Simulation summary

N_O defect in a-Ga-Zn-O (Ga/Zn = 2/1), in the 0 charge state, N bonding to Ga, Ga and Zn at 1.87, 1.88 and 1.93 Å, respectively
functional: r2SCAN
remark: a learned potential made the glass
q_Bader of that N: -1.17 e

N on O's site in amorphous InGaZnO4 of low density (5.53 g/cm³), charge 0, with N bonded to Ga at 1.85 Å, Ga at 1.87 Å, Ga at 1.88 Å
functional: r2SCAN
remark: a learned potential made the glass
q_Bader of that N: -1.24 e

N_O defect in a-In-Zn-O (In/Zn = 1/3), q = 0, d(N–Zn) = 1.99 Å, d(N–In) = 2.13, 2.14 Å
functional: r2SCAN
remark: a learned potential made the glass
q_Bader of that N: -1.13 e

substitutional nitrogen impurity (N_O) in amorphous In-Ga-Zn-O of composition In:Ga:Zn = 10:1:1, total charge 0, r(N–In) = 2.14 Å, 2.15 Å, 2.18 Å
functional: r2SCAN
remark: a learned potential made the glass
q_Bader of that N: -1.14 e

N_O defect in a-Ga-Zn-O (Ga/Zn = 1/5), q = 0, d(N–Ga) = 1.87 Å, d(N–Zn) = 1.90, 1.96 Å
functional: r2SCAN
remark: a learned potential made the glass
q_Bader of that N: -1.15 e

N_O defect in a-In-Ga-O (In/Ga = 1/1), in the 0 charge state, N bonding to Ga, Ga and In at 1.99, 2.03 and 2.15 Å, respectively
functional: r2SCAN
remark: a learned potential made the glass
q_Bader of that N: -1.16 e

N_O defect in a-In-Zn-O (In/Zn = 2/1), total charge 0, r(N–In) = 2.07 Å, 2.13 Å, 2.16 Å
functional: r2SCAN
remark: a learned potential made the glass
q_Bader of that N: -1.13 e

N_O defect in a-In-Zn-O (In/Zn = 1/1), charge 0, with N bonded to Zn at 1.93 Å, In at 2.12 Å, In at 2.14 Å, In at 2.61 Å
functional: r2SCAN
remark: a learned potential made the glass
q_Bader of that N: -1.17 e

substitutional nitrogen impurity (N_O) in amorphous Ga2O3, total charge 0, r(N–Ga) = 1.86 Å, 1.94 Å, 1.94 Å
functional: r2SCAN
remark: a learned potential made the glass
q_Bader of that N: -1.15 e

N_O defect in a-In-Ga-O (In/Ga = 3/1), charge 0, with N bonded to Ga at 1.92 Å, In at 2.16 Å, In at 2.21 Å, In at 2.23 Å
functional: r2SCAN
remark: a learned potential made the glass
q_Bader of that N: -1.29 e

N on O's site in amorphous In-Ga-Zn oxide (In:Ga:Zn = 2:1:2), charge 0, with N bonded to Zn at 1.91 Å, Zn at 1.93 Å, In at 2.17 Å, In at 2.25 Å
functional: r2SCAN
remark: a learned potential made the glass
q_Bader of that N: -1.22 e

N on O's site in amorphous In-Ga-Zn oxide (In:Ga:Zn = 5:1:3), charge 0, with N bonded to Zn at 2.09 Å, In at 2.11 Å, In at 2.23 Å, In at 2.61 Å
functional: r2SCAN
remark: a learned potential made the glass
q_Bader of that N: -1.10 e

N on O's site in amorphous In-Ga oxide (In:Ga = 1:5), charge 0, with N bonded to Ga at 1.90 Å, Ga at 1.97 Å, Ga at 1.98 Å
functional: r2SCAN
remark: a learned potential made the glass
q_Bader of that N: -1.17 e

substitutional nitrogen impurity (N_O) in amorphous In-Ga-Zn-O of composition In:Ga:Zn = 2:1:3, charge 0, with N bonded to Ga at 1.89 Å, Zn at 1.98 Å, Zn at 2.05 Å, In at 2.19 Å
functional: r2SCAN
remark: a learned potential made the glass
q_Bader of that N: -1.29 e

substitutional nitrogen impurity (N_O) in amorphous In-Ga-Zn-O of composition In:Ga:Zn = 4:2:3, total charge 0, r(N–In) = 2.10 Å, 2.14 Å, 2.16 Å
functional: r2SCAN
remark: a learned potential made the glass
q_Bader of that N: -1.11 e

N_O defect in a-In-Zn-O (In/Zn = 1/5), charge 0, with N bonded to Zn at 2.04 Å, Zn at 2.10 Å, In at 2.18 Å, In at 2.34 Å
functional: r2SCAN
remark: a learned potential made the glass
q_Bader of that N: -1.25 e

N on O's site in amorphous In-Ga-Zn oxide (In:Ga:Zn = 1:2:1), charge 0, with N bonded to Ga at 1.91 Å, Zn at 1.97 Å, Zn at 2.00 Å
functional: r2SCAN
remark: a learned potential made the glass
q_Bader of that N: -1.18 e

N on O's site in amorphous In-Ga oxide (In:Ga = 1:2), charge 0, with N bonded to Ga at 1.93 Å, Ga at 1.94 Å, In at 2.19 Å
functional: r2SCAN
remark: a learned potential made the glass
q_Bader of that N: -1.15 e

N_O defect in a-Ga-Zn-O (Ga/Zn = 5/1), total charge 0, r(N–Ga) = 1.91 Å, 1.94 Å, 2.00 Å
functional: r2SCAN
remark: a learned potential made the glass
q_Bader of that N: -1.16 e

N_O defect in a-Ga-Zn-O (Ga/Zn = 1/1), total charge 0, r(N–Ga) = 1.92 Å, 1.93 Å, 1.99 Å
functional: r2SCAN
remark: a learned potential made the glass
q_Bader of that N: -1.17 e

substitutional nitrogen impurity (N_O) in amorphous In-Ga-Zn-O of composition In:Ga:Zn = 2:1:1, total charge 0, r(N–In) = 2.13 Å, 2.13 Å, 2.18 Å
functional: r2SCAN
remark: a learned potential made the glass
q_Bader of that N: -1.10 e

substitutional nitrogen impurity (N_O) in amorphous In-Ga-Zn-O of composition In:Ga:Zn = 3:1:1, q = 0, d(N–Zn) = 1.91 Å, d(N–In) = 2.04, 2.05 Å
functional: r2SCAN
remark: a learned potential made the glass
q_Bader of that N: -1.10 e

N_O defect in a-In-Zn-O (In/Zn = 5/1), total charge 0, r(N–In) = 2.15 Å, 2.21 Å, 2.23 Å
functional: r2SCAN
remark: a learned potential made the glass
q_Bader of that N: -1.14 e

substitutional nitrogen impurity (N_O) in amorphous In-Ga-Zn-O of composition In:Ga:Zn = 1:1:2, charge 0, with N bonded to Zn at 1.95 Å, Zn at 1.95 Å, In at 2.20 Å, Zn at 2.38 Å
functional: r2SCAN
remark: a learned potential made the glass
q_Bader of that N: -1.15 e

substitutional nitrogen impurity (N_O) in amorphous In-Ga-Zn-O of composition In:Ga:Zn = 1:4:1, in the 0 charge state, N bonding to Ga, Ga and In at 2.02, 2.07 and 2.26 Å, respectively
functional: r2SCAN
remark: a learned potential made the glass
q_Bader of that N: -1.16 e

substitutional nitrogen impurity (N_O) in amorphous In-Ga-Zn-O of composition In:Ga:Zn = 2:3:1, q = 0, d(N–Ga) = 1.94 Å, d(N–In) = 2.13, 2.25 Å
functional: r2SCAN
remark: a learned potential made the glass
q_Bader of that N: -1.18 e

N_O defect in a-In-Ga-O (In/Ga = 2/1), in the 0 charge state, N bonding to Ga, Ga and In at 1.91, 1.94 and 2.28 Å, respectively
functional: r2SCAN
remark: a learned potential made the glass
q_Bader of that N: -1.13 e